First-principles data

When the reaction O-H* + Hf(NMe2)4 → O-Hf(NMe2)3* + HNMe2 (Hf(NMe2)4 = tetrakis(dimethylamido)hafnium) at a full inhibitor layer of dichlorodimethylsilane (bound by SiMe2Cl2 + H* → SiC2H6Cl* + HCl; 2.8 per nm²) on amorphous SiO2 with 4.1 OH per nm² (1.45 nm² cell, gas at 10 Pa) is calculated with transition-state theory on HSE06-D3(BJ)//r²SCAN+rVV10 (remark: not checked against measurements; from a constrained structure, not a true saddle; one patch of a glass that a learned potential made; the slab has a lower form; with estimated vibrations), the log10 of the site-normalised net rate (s⁻¹) at 150 °C, parallel reactions not considered is -0.7, the log10 of the site-normalised net rate (s⁻¹) at 250 °C, parallel reactions not considered is -1.6 and the log10 of the site-normalised net rate (s⁻¹) at 350 °C, parallel reactions not considered is -2.2. When the reaction [CH2O3S]H* + RuO4 → [CH2O3S]ORuO2(OH)* at a full inhibitor layer of methanesulfonic acid (bound by MeSO3H + NH2* → CH3SO3* + NH3; 3.4 per nm²) on amorphous Si<sub>3</sub>N<sub>4</sub> with surface densities of 4.3 NH<sub>2</sub> and 4.3 NH per nm² (1.16 nm² supercell, gas pressure 10 Pa) is calculated with transition-state theory on optB88-vdW//r²SCAN+rVV10 (remark: not checked against measurements; an unconfirmed saddle; its edge-sharing tetrahedra may be unusually reactive; one patch of a glass that a learned potential made; the slab has a lower form; with estimated vibrations), the log10 of the site-normalised net rate (s⁻¹) at 150 °C, parallel reactions not considered is -13.8, the log10 of the site-normalised net rate (s⁻¹) at 250 °C, parallel reactions not considered is -11.1 and the log10 of the site-normalised net rate (s⁻¹) at 350 °C, parallel reactions not considered is -9.4.